Relaxed structures from a DFT study of Mg at the coherent interface of Cu(111) with two sheets of h-BN

They can include metastable forms and reference structures, such as a clean host or a free molecule. Learned potentials proposed many of the starting structures, and made any amorphous part.

A periodic cell (B24Cu83MgN24), relaxed in r2SCAN+rVV10 with the first 36 atoms held:
132
Lattice="7.5523 4.3603 0 -7.5523 4.3603 0 -1.2587 0.7267 21.7757" pbc="T T T"
B -1.233 2.163 15.722
B 1.284 2.163 15.722
N -2.492 2.89 15.715
N 0.026 2.89 15.715
N 2.543 2.89 15.715
B -5.009 4.343 15.722
B -2.492 4.343 15.722
B 0.026 4.343 15.722
B 2.543 4.343 15.722
B 5.06 4.344 15.722
N -6.268 5.07 15.715
N -3.751 5.07 15.715
N -1.233 5.07 15.715
N 1.284 5.07 15.715
N 3.802 5.07 15.715
N 6.319 5.07 15.715
B -3.751 6.523 15.722
B -1.233 6.523 15.722
B 1.284 6.523 15.722
B 3.802 6.523 15.722
N -2.491 7.25 15.715
N 0.026 7.25 15.715
N 2.543 7.25 15.715
B 0.026 8.704 15.722
Cu -2.492 2.89 18.837
Cu 0.026 2.89 18.837
Cu 2.543 2.89 18.837
Cu -6.268 5.07 18.837
Cu -3.751 5.07 18.837
Cu -1.233 5.07 18.837
Cu 1.284 5.07 18.837
Cu 3.802 5.07 18.837
Cu 6.319 5.07 18.837
Cu -2.491 7.25 18.837
Cu 0.026 7.25 18.837
Cu 2.543 7.25 18.837
Cu -5.015 2.895 1.137
Cu -2.496 2.893 1.136
Cu 0.021 2.892 1.135
Cu 2.537 2.894 1.137
Cu -6.272 5.073 1.137
Cu -3.758 5.073 1.138
Cu -1.24 5.073 1.135
Cu 1.279 5.075 1.135
Cu 3.796 5.075 1.135
Cu 6.315 5.073 1.135
Cu -2.499 7.252 1.135
Cu 0.019 7.253 1.137
Cu -3.756 2.169 3.189
Cu -1.235 2.165 3.186
Cu 1.282 2.164 3.19
Cu -5.014 4.346 3.197
Cu -2.5 4.345 3.189
Cu 0.021 4.346 3.182
Cu 2.538 4.35 3.186
Cu 5.056 4.346 3.182
Cu -3.758 6.525 3.19
Cu -1.241 6.525 3.186
Cu 1.28 6.529 3.19
Cu 0.023 8.705 3.19
Cu 0.027 1.436 5.243
Cu -1.237 3.618 5.231
Cu 1.282 3.618 5.231
Cu 3.799 3.618 5.231
Cu -2.499 5.796 5.242
Cu 0.023 5.799 5.231
Cu 2.54 5.804 5.242
Cu 5.057 5.799 5.231
Cu -1.235 7.979 5.231
Cu -6.268 3.62 5.255
Cu -3.756 3.62 5.254
Cu -5.012 5.795 5.255
Cu -1.248 0.72 7.272
Cu -5.018 2.906 7.323
Cu -2.503 2.896 7.279
Cu 0.01 2.898 7.272
Cu 2.535 2.893 7.279
Cu -6.267 5.07 7.323
Cu -3.769 5.069 7.323
Cu -1.235 5.08 7.272
Cu 1.278 5.068 7.272
Cu 3.792 5.067 7.272
Cu -2.493 7.257 7.272
Cu 0.019 7.256 7.279
Cu -1.239 2.167 9.318
Cu 1.254 2.213 9.301
Cu -2.452 4.345 9.3
Cu 0.016 4.349 9.318
Cu 5.051 4.349 9.318
Cu 2.533 4.353 9.319
Cu -1.247 6.527 9.319
Cu 1.246 6.488 9.301
Cu 3.82 6.488 9.3
Cu -3.739 6.574 9.301
Cu -0.033 8.705 9.3
Mg -5.019 4.349 9.844
N -5.014 4.346 12.377
N -1.239 2.166 12.514
N 1.279 2.166 12.517
B -2.496 2.892 12.503
B 0.018 2.894 12.509
B 2.538 2.894 12.504
N -2.496 4.346 12.516
N 0.021 4.346 12.519
N 2.538 4.345 12.515
N 5.055 4.346 12.519
B -6.286 5.08 12.48
B -3.743 5.08 12.48
B -1.236 5.074 12.509
B 1.279 5.07 12.509
B 3.797 5.07 12.509
B 6.311 5.074 12.509
N -3.755 6.526 12.517
N -1.238 6.526 12.515
N 1.279 6.525 12.517
N 3.797 6.525 12.516
B 2.538 7.238 12.48
B -2.494 7.254 12.509
B 0.019 7.252 12.504
N 0.02 8.707 12.517
Cu -1.233 2.163 20.866
Cu 1.284 2.164 20.867
Cu -5.01 4.344 20.867
Cu -2.492 4.343 20.866
Cu 0.025 4.344 20.866
Cu 2.543 4.344 20.866
Cu 5.06 4.343 20.866
Cu -3.751 6.523 20.866
Cu -1.234 6.524 20.866
Cu 1.284 6.524 20.867
Cu 3.802 6.524 20.866
Cu 0.025 8.704 20.867

A periodic cell (B24Cu83MgN24), relaxed in r2SCAN+rVV10 with the first 36 atoms held:
132
Lattice="7.5523 4.3603 0 -7.5523 4.3603 0 -1.2587 0.7267 21.7757" pbc="T T T"
B -1.233 2.163 15.722
B 1.284 2.163 15.722
N -2.492 2.89 15.715
N 0.026 2.89 15.715
N 2.543 2.89 15.715
B -5.009 4.343 15.722
B -2.492 4.343 15.722
B 0.026 4.343 15.722
B 2.543 4.343 15.722
B 5.06 4.344 15.722
N -6.268 5.07 15.715
N -3.751 5.07 15.715
N -1.233 5.07 15.715
N 1.284 5.07 15.715
N 3.802 5.07 15.715
N 6.319 5.07 15.715
B -3.751 6.523 15.722
B -1.233 6.523 15.722
B 1.284 6.523 15.722
B 3.802 6.523 15.722
N -2.491 7.25 15.715
N 0.026 7.25 15.715
N 2.543 7.25 15.715
B 0.026 8.704 15.722
Cu -2.492 2.89 18.837
Cu 0.026 2.89 18.837
Cu 2.543 2.89 18.837
Cu -6.268 5.07 18.837
Cu -3.751 5.07 18.837
Cu -1.233 5.07 18.837
Cu 1.284 5.07 18.837
Cu 3.802 5.07 18.837
Cu 6.319 5.07 18.837
Cu -2.491 7.25 18.837
Cu 0.026 7.25 18.837
Cu 2.543 7.25 18.837
Cu -2.498 2.893 1.139
Cu 0.02 2.894 1.142
Cu 2.537 2.893 1.147
Cu -6.278 5.076 1.141
Cu -3.757 5.073 1.141
Cu -1.238 5.073 1.142
Cu 1.282 5.075 1.141
Cu 3.796 5.073 1.142
Cu 6.313 5.073 1.142
Cu -2.498 7.249 1.141
Cu 0.02 7.254 1.147
Cu 2.537 7.254 1.141
Cu -1.24 2.167 3.194
Cu 1.275 2.169 3.203
Cu -2.498 4.346 3.194
Cu 2.541 4.349 3.203
Cu 5.054 4.336 3.189
Cu -5.024 4.352 3.189
Cu 0.028 4.352 3.189
Cu -3.757 6.522 3.204
Cu -1.239 6.522 3.203
Cu 1.283 6.529 3.204
Cu 3.796 6.527 3.194
Cu 0.016 8.709 3.203
Cu -3.775 3.631 5.234
Cu -1.215 3.63 5.234
Cu 5.058 5.775 5.234
Cu 0.011 1.445 5.269
Cu -6.279 3.625 5.258
Cu 1.29 3.625 5.257
Cu 3.801 3.608 5.257
Cu -5.022 5.802 5.258
Cu -2.495 5.785 5.269
Cu 0.032 5.801 5.257
Cu 2.551 5.805 5.269
Cu -1.238 7.968 5.257
Cu 0.059 2.89 7.322
Cu 2.534 2.895 7.313
Cu 3.768 5.041 7.323
Cu 6.336 5.041 7.322
Cu -6.273 5.073 7.316
Cu -3.778 5.114 7.324
Cu -1.225 5.114 7.323
Cu 1.272 5.073 7.316
Cu -2.501 7.259 7.316
Cu 0.016 7.255 7.313
Cu 2.492 7.252 7.324
Mg -2.501 2.895 7.369
Cu -5.004 4.34 9.349
Cu -0.001 4.34 9.347
Cu 5.051 4.368 9.347
Cu 1.288 2.159 9.359
Cu -7.522 4.342 9.359
Cu 2.518 4.343 9.358
Cu -2.502 4.38 9.45
Cu -3.76 6.547 9.359
Cu -1.245 6.546 9.358
Cu 1.26 6.52 9.359
Cu 3.765 6.515 9.45
Cu -1.217 2.154 9.45
N -1.239 2.167 12.466
N 1.278 2.167 12.477
B -2.498 2.894 12.456
B 0.02 2.894 12.466
B 2.537 2.893 12.47
N -5.016 4.347 12.478
N -2.498 4.347 12.465
N 0.02 4.347 12.477
N 2.537 4.347 12.477
N 5.054 4.347 12.477
B -6.274 5.074 12.47
B -3.758 5.074 12.466
B -1.238 5.074 12.466
B 1.278 5.074 12.47
B 3.796 5.073 12.466
B 6.313 5.072 12.466
N -3.757 6.527 12.477
N -1.239 6.527 12.477
N 1.278 6.527 12.477
N 3.795 6.527 12.465
B -2.498 7.254 12.47
B 0.019 7.254 12.47
B 2.536 7.255 12.466
N 0.019 8.707 12.477
Cu -1.235 2.164 20.869
Cu 1.283 2.164 20.87
Cu -5.01 4.344 20.869
Cu -2.492 4.344 20.869
Cu 0.026 4.344 20.871
Cu 2.543 4.343 20.87
Cu 5.06 4.343 20.871
Cu -3.751 6.523 20.868
Cu -1.233 6.524 20.87
Cu 1.285 6.524 20.869
Cu 3.801 6.523 20.869
Cu 0.025 8.704 20.87

A periodic cell (B24Cu84MgN24), relaxed in r2SCAN+rVV10 with the first 36 atoms held:
133
Lattice="7.5523 4.3603 0 -7.5523 4.3603 0 -1.2587 0.7267 21.7757" pbc="T T T"
B -1.233 2.163 15.722
B 1.284 2.163 15.722
N -2.492 2.89 15.715
N 0.026 2.89 15.715
N 2.543 2.89 15.715
B -5.009 4.343 15.722
B -2.492 4.343 15.722
B 0.026 4.343 15.722
B 2.543 4.343 15.722
B 5.06 4.344 15.722
N -6.268 5.07 15.715
N -3.751 5.07 15.715
N -1.233 5.07 15.715
N 1.284 5.07 15.715
N 3.802 5.07 15.715
N 6.319 5.07 15.715
B -3.751 6.523 15.722
B -1.233 6.523 15.722
B 1.284 6.523 15.722
B 3.802 6.523 15.722
N -2.491 7.25 15.715
N 0.026 7.25 15.715
N 2.543 7.25 15.715
B 0.026 8.704 15.722
Cu -2.492 2.89 18.837
Cu 0.026 2.89 18.837
Cu 2.543 2.89 18.837
Cu -6.268 5.07 18.837
Cu -3.751 5.07 18.837
Cu -1.233 5.07 18.837
Cu 1.284 5.07 18.837
Cu 3.802 5.07 18.837
Cu 6.319 5.07 18.837
Cu -2.491 7.25 18.837
Cu 0.026 7.25 18.837
Cu 2.543 7.25 18.837
Cu -2.503 2.896 1.097
Cu 0.02 2.893 1.09
Cu 2.542 2.897 1.097
Cu -6.275 5.074 1.09
Cu -3.758 5.076 1.098
Cu -1.241 5.071 1.098
Cu 1.28 5.071 1.098
Cu 3.797 5.076 1.098
Cu 6.314 5.074 1.09
Cu 0.019 7.248 1.097
Cu -2.495 7.253 1.098
Cu 2.534 7.253 1.098
Cu -1.244 2.17 3.114
Cu 1.285 2.17 3.114
Cu -5.021 4.35 3.123
Cu 0.02 4.34 3.124
Cu 5.061 4.35 3.124
Cu -2.508 4.352 3.136
Cu 2.548 4.352 3.136
Cu -3.747 6.533 3.136
Cu -1.238 6.515 3.136
Cu 1.278 6.515 3.136
Cu 3.787 6.533 3.136
Cu 0.02 8.7 3.114
Cu 0.021 1.439 5.112
Cu -2.508 1.45 5.146
Cu -1.253 3.623 5.146
Cu 1.296 3.623 5.147
Cu -5.002 5.81 5.147
Cu -1.233 7.964 5.147
Cu 1.276 7.964 5.147
Cu -3.783 3.635 5.171
Cu 3.826 3.635 5.172
Cu -2.496 5.799 5.201
Cu 0.022 5.767 5.172
Cu 2.539 5.799 5.201
Cu 0.016 2.902 7.116
Cu -6.272 5.072 7.116
Cu 6.304 5.073 7.116
Cu -2.548 2.923 7.157
Cu 2.582 2.923 7.157
Cu -3.779 5.092 7.238
Cu -1.248 5.051 7.239
Cu 1.28 5.051 7.239
Cu 3.811 5.093 7.239
Cu 0.016 7.2 7.157
Cu -2.477 7.263 7.239
Cu 2.51 7.264 7.238
Cu -1.304 2.204 9.057
Cu 1.336 2.205 9.055
Cu 0.015 8.639 9.055
Cu -3.778 2.188 9.267
Cu 0.015 4.304 9.276
Cu -5.059 4.372 9.275
Cu -2.528 4.355 9.267
Cu 2.558 4.355 9.268
Cu 5.09 4.372 9.276
Cu -3.743 6.549 9.268
Cu -1.235 6.505 9.268
Cu 1.266 6.505 9.268
Mg 0.02 1.44 10.919
B -2.506 2.899 12.642
B 2.551 2.898 12.642
N -2.493 4.344 12.62
N 2.538 4.344 12.621
B -3.749 5.073 12.627
B -1.239 5.076 12.628
B 1.284 5.076 12.628
B 3.794 5.073 12.628
N -3.756 6.525 12.62
N -1.236 6.528 12.621
N 1.281 6.528 12.62
N 3.801 6.525 12.62
B -2.497 7.248 12.628
B 0.023 7.239 12.642
B 2.542 7.248 12.627
N -1.229 2.161 12.742
N 1.274 2.161 12.742
N -5.005 4.341 12.71
N 5.051 4.341 12.711
N -7.53 4.354 12.742
N 0.023 4.353 12.711
B 0.023 2.926 12.83
B -6.242 5.055 12.829
B 6.287 5.055 12.83
Cu -1.234 2.164 20.843
Cu 1.284 2.165 20.847
Cu -5.012 4.345 20.847
Cu -2.494 4.344 20.846
Cu 0.026 4.344 20.846
Cu 2.544 4.345 20.847
Cu 5.06 4.343 20.846
Cu -3.751 6.524 20.847
Cu -1.234 6.522 20.847
Cu 1.284 6.524 20.847
Cu 3.8 6.525 20.846
Cu 0.024 8.703 20.846

A periodic cell (B24Cu84MgN24), relaxed in r2SCAN+rVV10 with the first 36 atoms held:
133
Lattice="7.5523 4.3603 0 -7.5523 4.3603 0 -1.2587 0.7267 21.7757" pbc="T T T"
B -1.233 2.163 15.722
B 1.284 2.163 15.722
N -2.492 2.89 15.715
N 0.026 2.89 15.715
N 2.543 2.89 15.715
B -5.009 4.343 15.722
B -2.492 4.343 15.722
B 0.026 4.343 15.722
B 2.543 4.343 15.722
B 5.06 4.344 15.722
N -6.268 5.07 15.715
N -3.751 5.07 15.715
N -1.233 5.07 15.715
N 1.284 5.07 15.715
N 3.802 5.07 15.715
N 6.319 5.07 15.715
B -3.751 6.523 15.722
B -1.233 6.523 15.722
B 1.284 6.523 15.722
B 3.802 6.523 15.722
N -2.491 7.25 15.715
N 0.026 7.25 15.715
N 2.543 7.25 15.715
B 0.026 8.704 15.722
Cu -2.492 2.89 18.837
Cu 0.026 2.89 18.837
Cu 2.543 2.89 18.837
Cu -6.268 5.07 18.837
Cu -3.751 5.07 18.837
Cu -1.233 5.07 18.837
Cu 1.284 5.07 18.837
Cu 3.802 5.07 18.837
Cu 6.319 5.07 18.837
Cu -2.491 7.25 18.837
Cu 0.026 7.25 18.837
Cu 2.543 7.25 18.837
Cu -2.517 2.901 1.102
Cu -0.002 2.899 1.102
Cu 2.517 2.896 1.101
Cu -6.295 5.079 1.099
Cu -3.775 5.082 1.101
Cu -1.256 5.082 1.101
Cu 1.257 5.078 1.1
Cu 3.775 5.079 1.102
Cu 6.292 5.081 1.103
Cu -2.519 7.262 1.102
Cu -0.001 7.262 1.098
Cu 2.519 7.259 1.098
Cu -1.272 2.178 3.145
Cu 1.244 2.17 3.135
Cu 2.506 4.349 3.132
Cu -5.044 4.357 3.128
Cu -2.521 4.361 3.133
Cu -0.01 4.354 3.138
Cu 5.021 4.359 3.144
Cu -3.784 6.538 3.14
Cu -1.267 6.543 3.135
Cu 1.249 6.536 3.127
Cu 3.769 6.536 3.133
Cu -0.015 8.72 3.134
Cu 2.499 5.803 5.149
Cu 1.234 7.997 5.15
Cu -0.031 1.449 5.181
Cu -3.786 3.637 5.152
Cu -1.276 3.636 5.184
Cu 1.24 3.611 5.167
Cu 3.754 3.63 5.183
Cu -5.051 5.81 5.165
Cu -2.519 5.823 5.171
Cu -0.017 5.812 5.161
Cu 5.012 5.815 5.19
Cu -1.283 8.005 5.179
Cu 2.478 7.276 7.14
Cu -2.561 2.923 7.213
Cu -0.041 2.896 7.218
Cu 2.495 2.9 7.219
Cu 1.226 5.047 7.161
Cu -6.345 5.094 7.194
Cu -3.773 5.113 7.17
Cu -1.275 5.089 7.219
Cu 3.728 5.097 7.212
Cu -2.544 7.288 7.218
Cu -0.048 7.289 7.187
Cu 6.258 5.093 7.256
Cu -5.004 4.452 9.099
Cu 1.17 6.44 9.079
Cu 1.239 2.245 9.236
Cu -1.341 6.504 9.234
Cu 3.729 6.553 9.215
Cu -1.328 2.22 9.255
Cu -0.058 4.342 9.26
Cu -2.559 4.368 9.269
Cu 2.476 4.372 9.268
Cu 4.952 4.377 9.255
Cu -3.806 6.575 9.262
Mg -0.004 8.707 9.663
Cu 2.182 7.412 10.856
B -1.167 0.685 12.624
N -1.155 2.134 12.62
N 1.362 2.132 12.608
B 0.103 2.859 12.583
B 2.622 2.858 12.591
N -7.454 4.315 12.625
N -2.414 4.312 12.632
N 0.104 4.312 12.592
N 2.621 4.311 12.634
N 5.137 4.311 12.62
B -1.155 5.037 12.59
B 1.362 5.026 12.649
N -3.673 6.491 12.593
N -1.155 6.492 12.608
B -2.416 7.218 12.584
B -2.408 2.86 12.669
B -6.192 5.05 12.67
B -3.663 5.045 12.65
B 3.881 5.033 12.67
B 0.092 7.216 12.669
N -3.66 2.125 12.784
N -4.93 4.313 12.756
N 1.363 6.491 12.75
B -4.911 2.85 12.858
Cu -1.245 2.167 20.848
Cu 1.274 2.166 20.848
Cu -5.02 4.348 20.849
Cu -2.503 4.348 20.848
Cu 0.015 4.346 20.849
Cu 2.532 4.347 20.848
Cu 5.049 4.348 20.848
Cu -3.761 6.528 20.849
Cu -1.243 6.527 20.847
Cu 1.273 6.527 20.849
Cu 3.79 6.528 20.849
Cu 0.015 8.707 20.848

A periodic cell (B24Cu84MgN24), relaxed in r2SCAN+rVV10 with the first 36 atoms held:
133
Lattice="7.5523 4.3603 0 -7.5523 4.3603 0 -1.2587 0.7267 21.7757" pbc="T T T"
B -1.233 2.163 15.722
B 1.284 2.163 15.722
N -2.492 2.89 15.715
N 0.026 2.89 15.715
N 2.543 2.89 15.715
B -5.009 4.343 15.722
B -2.492 4.343 15.722
B 0.026 4.343 15.722
B 2.543 4.343 15.722
B 5.06 4.344 15.722
N -6.268 5.07 15.715
N -3.751 5.07 15.715
N -1.233 5.07 15.715
N 1.284 5.07 15.715
N 3.802 5.07 15.715
N 6.319 5.07 15.715
B -3.751 6.523 15.722
B -1.233 6.523 15.722
B 1.284 6.523 15.722
B 3.802 6.523 15.722
N -2.491 7.25 15.715
N 0.026 7.25 15.715
N 2.543 7.25 15.715
B 0.026 8.704 15.722
Cu -2.492 2.89 18.837
Cu 0.026 2.89 18.837
Cu 2.543 2.89 18.837
Cu -6.268 5.07 18.837
Cu -3.751 5.07 18.837
Cu -1.233 5.07 18.837
Cu 1.284 5.07 18.837
Cu 3.802 5.07 18.837
Cu 6.319 5.07 18.837
Cu -2.491 7.25 18.837
Cu 0.026 7.25 18.837
Cu 2.543 7.25 18.837
Cu -2.498 2.895 1.095
Cu 0.02 2.894 1.092
Cu 2.539 2.896 1.095
Cu -6.275 5.071 1.095
Cu -3.76 5.076 1.097
Cu -1.24 5.074 1.095
Cu 1.281 5.074 1.095
Cu 3.8 5.076 1.097
Cu 6.315 5.071 1.095
Cu 0.02 7.249 1.097
Cu -2.497 7.254 1.099
Cu 2.538 7.254 1.099
Cu -3.752 2.172 3.134
Cu -1.239 2.166 3.118
Cu 1.281 2.166 3.118
Cu -5.02 4.347 3.133
Cu 0.021 4.348 3.118
Cu 5.062 4.347 3.134
Cu -2.507 4.353 3.125
Cu 2.549 4.353 3.126
Cu -3.759 6.532 3.133
Cu -1.241 6.521 3.134
Cu 1.283 6.522 3.134
Cu 0.021 8.695 3.126
Cu 0.022 1.425 5.129
Cu -1.249 3.627 5.128
Cu 1.293 3.627 5.129
Cu -2.489 1.442 5.164
Cu -3.769 3.633 5.172
Cu 3.814 3.633 5.172
Cu -5.018 5.803 5.163
Cu -2.515 5.806 5.172
Cu 0.023 5.794 5.164
Cu 2.56 5.806 5.173
Cu -1.232 7.96 5.173
Cu 1.278 7.959 5.172
Cu 0.017 2.896 7.098
Cu -2.522 2.919 7.163
Cu 2.558 2.92 7.161
Cu -6.285 5.044 7.162
Cu 6.32 5.045 7.165
Cu -3.778 5.087 7.235
Cu -1.273 5.084 7.162
Cu 1.308 5.084 7.164
Cu 3.813 5.087 7.237
Cu 0.018 7.234 7.237
Cu -2.5 7.256 7.231
Cu 2.535 7.256 7.231
Cu -1.303 2.136 9.069
Cu 1.338 2.133 9.063
Cu 0.015 4.42 9.068
Cu -5.012 4.342 9.267
Cu -2.478 4.337 9.262
Cu 2.509 4.335 9.264
Cu 5.045 4.343 9.269
Cu -7.535 4.378 9.264
Cu -3.749 6.529 9.267
Cu -1.245 6.54 9.268
Cu 1.278 6.539 9.269
Cu 3.783 6.528 9.268
Mg 0.029 2.893 10.915
N -3.749 2.167 12.622
N -5.014 4.347 12.623
N 5.062 4.347 12.623
B -3.758 5.075 12.618
B 3.806 5.075 12.618
N -3.755 6.527 12.623
N -1.235 6.521 12.623
N 1.283 6.522 12.623
B 0.024 7.246 12.618
B -2.493 7.252 12.595
B 2.541 7.252 12.595
B -2.506 2.899 12.695
B 2.554 2.899 12.696
N -2.497 4.347 12.675
N 2.545 4.347 12.677
B -6.27 5.057 12.696
B -1.247 5.079 12.696
B 1.295 5.079 12.697
B 6.317 5.058 12.696
N 0.024 8.702 12.676
N -1.225 2.171 12.799
N 1.272 2.171 12.799
N 0.024 4.333 12.8
B 0.024 2.892 13.07
Cu -1.234 2.163 20.846
Cu 1.283 2.164 20.847
Cu -5.01 4.345 20.847
Cu -2.493 4.344 20.846
Cu 0.025 4.344 20.846
Cu 2.543 4.344 20.847
Cu 5.06 4.343 20.847
Cu -3.752 6.524 20.847
Cu -1.234 6.523 20.846
Cu 1.285 6.524 20.847
Cu 3.802 6.525 20.846
Cu 0.025 8.704 20.847

A slab (B24Cu83MgN24), relaxed in r2SCAN+rVV10 with the first 36 atoms held:
132
Lattice="7.5523 4.3603 0 -7.5523 4.3603 0 0 0 31.69" pbc="T T F"
B -1.234 2.165 9.799
B 1.283 2.165 9.799
N -2.493 2.891 9.792
N 0.024 2.891 9.792
N 2.542 2.891 9.792
B -5.011 4.345 9.799
B -2.493 4.345 9.799
B 0.024 4.345 9.799
B 2.542 4.345 9.799
B 5.059 4.345 9.799
N -6.269 5.071 9.792
N -3.752 5.072 9.792
N -1.234 5.072 9.792
N 1.283 5.072 9.792
N 3.801 5.072 9.792
N 6.318 5.072 9.792
B -3.752 6.525 9.799
B -1.234 6.525 9.799
B 1.283 6.525 9.799
B 3.801 6.525 9.799
N -2.493 7.251 9.792
N 0.024 7.252 9.792
N 2.542 7.252 9.792
B 0.024 8.705 9.799
Cu -2.493 2.891 12.914
Cu 0.024 2.891 12.914
Cu 2.542 2.891 12.914
Cu -6.269 5.071 12.914
Cu -3.752 5.072 12.914
Cu -1.234 5.072 12.914
Cu 1.283 5.072 12.914
Cu 3.801 5.072 12.914
Cu 6.318 5.072 12.914
Cu -2.493 7.251 12.914
Cu 0.024 7.252 12.914
Cu 2.542 7.252 12.914
N -1.234 2.165 6.498
N 1.283 2.165 6.498
B -2.493 2.892 6.5
B 0.024 2.892 6.501
B 2.542 2.892 6.501
N -5.01 4.345 6.498
N -2.493 4.345 6.498
N 0.025 4.345 6.498
N 2.542 4.345 6.498
N 5.059 4.345 6.498
B -6.269 5.072 6.501
B -3.752 5.072 6.501
B -1.234 5.072 6.5
B 1.283 5.072 6.5
B 3.801 5.072 6.5
B 6.318 5.072 6.5
N -3.752 6.525 6.498
N -1.234 6.525 6.498
N 1.283 6.525 6.498
N 3.801 6.525 6.498
B -2.493 7.252 6.5
B 0.025 7.252 6.501
B 2.542 7.252 6.501
N 0.025 8.705 6.498
Cu -1.234 2.164 14.949
Cu 1.283 2.165 14.949
Cu -5.011 4.345 14.949
Cu -2.493 4.344 14.948
Cu 0.024 4.345 14.948
Cu 2.541 4.345 14.948
Cu 5.059 4.344 14.948
Cu -3.752 6.525 14.949
Cu -1.235 6.525 14.948
Cu 1.283 6.526 14.948
Cu 3.801 6.525 14.948
Cu 0.024 8.705 14.949
Cu -2.487 1.44 16.998
Cu 0.03 1.44 17.001
Cu -6.264 3.622 17.001
Cu -3.746 3.62 16.999
Cu -1.228 3.62 16.998
Cu 1.288 3.622 16.999
Cu 3.804 3.62 16.998
Cu -5.007 5.8 17.001
Cu -2.49 5.8 16.998
Cu 0.029 5.802 16.998
Cu 2.546 5.803 16.998
Cu -1.23 7.981 16.999
Cu -1.229 0.712 19.057
Cu -5.007 2.896 19.058
Cu -2.487 2.892 19.054
Cu 0.03 2.892 19.058
Cu 2.544 2.892 19.058
Cu -6.265 5.074 19.065
Cu -3.75 5.072 19.058
Cu -1.231 5.074 19.05
Cu 1.287 5.077 19.054
Cu 3.804 5.074 19.05
Cu -2.492 7.252 19.053
Cu 0.028 7.256 19.057
Cu -3.748 2.166 21.106
Cu -1.228 2.164 21.114
Cu 1.286 2.164 21.126
Cu -7.523 4.348 21.125
Cu -5.01 4.348 21.126
Cu -2.49 4.346 21.106
Cu 0.028 4.347 21.106
Cu 2.544 4.347 21.106
Cu 5.062 4.346 21.106
Cu -3.752 6.524 21.114
Cu -1.232 6.527 21.106
Cu 1.286 6.531 21.114
Cu -2.488 1.446 23.154
Cu 0.043 1.436 23.198
Cu -6.261 3.634 23.198
Cu -3.746 3.624 23.16
Cu -1.231 3.622 23.154
Cu 1.291 3.62 23.16
Cu 3.813 3.623 23.153
Cu -5.012 5.797 23.197
Cu -2.482 5.806 23.153
Cu 0.034 5.798 23.154
Cu 2.548 5.799 23.154
Cu -1.224 7.985 23.159
Cu -2.482 2.893 25.203
Cu 0.013 2.935 25.194
Cu 2.567 2.934 25.192
Cu -3.701 5.072 25.192
Cu -1.227 5.076 25.2
Cu 1.291 5.08 25.203
Cu 3.808 5.075 25.2
Cu 6.282 5.072 25.192
Cu 0.007 7.22 25.192
Cu 2.574 7.219 25.194
Cu -2.489 7.254 25.2
Mg -6.262 5.075 25.787
